Computed values

Q: What does r2SCAN give for LaRbSi4 (Pmmm)?
A: The electronic DOS in a window of about ±0.2 eV centered on the Fermi energy is 0.294 states/eV per atom.

Task: estimate the PET-OMAD-S (machine-learned potential) result for SnBiAu2 (P-6m2).
Answer: ΔH_f -0.1 eV per atom

Task: estimate the PBEsol result for orthorhombic ZrSrO3 (Pnma) (ε = +1.5% along [010], all other strain components zero).
Answer: CBM effective mass 0.64 mₑ

Task: estimate the r2SCAN result for VTa4CN4 (Cm) (-1.5% uniaxial strain parallel to [001]).
Answer: longest C–neighbour distance in the first coordination sphere 2.244 Å and average lateral strain 0.375 %